First-principles data

* WMo3S4Se4 in Pm, -2% biaxial strain in the (001) plane: DFT-PBE (remark: doubtful) mean electron mass 0.52 m_e